Simulation summary

Formula & Symmetry & Method & Remark & Magnetization M [μB/atom] \\
\hline
CsK2As & Fm-3m & r2SCAN+rVV10 & - & 0.0 \\
Sr₂FeAlO₅ & #46 & r2SCAN+U & - & 0.0 \\
BaCaSn₂Sb₄ & #26 & r2SCAN & - & 0.0 \\
Al₂IrO₅ & #14 & r2SCAN & the magnetic order is undecided & 0.0 \\
MgAl₄Sb₅ & #82 & r2SCAN & - & 0.0 \\
CuCr₃TeS₄ & #33 & r2SCAN & the magnetic order is undecided & 0.7 \\
Sr₂CoRh & #10 & r2SCAN & - & 0.0 \\
Cd₂BeTe₃ & #5 & r2SCAN+rVV10 & - & 0.0 \\
parkerite (Ni₃Bi₂S₂) & - & r2SCAN & - & 0.0 \\
MgSO₃·5H₂O & #1 & r2SCAN+rVV10 & - & 0.0 \\
Cr₂Cu₅Ga₃ & #11 & r2SCAN & - & 0.0 \\
Zn₂GaO₃(NO₃) & #14 & r2SCAN+rVV10 & - & 0.0 \\